bare m-ZrO$_{2}$(-111) surface, surface Zr atom (bonded to 6 O, and to Cl of the adsorbate; 1.4 Å below the adsorbate-free surface's top heavy atom) beside intact adsorbed SiH2Cl2, surface coverage 0.75 nm⁻²; r2SCAN+rVV10 (remark: at best metastable, as a reacted form is lower); d$_{min}$(Zr–O) 2.10 Å; longest Zr–O bond 2.18 Å; interatomic distance of the Zr-Cl bond (substrate to adsorbate) 2.86 Å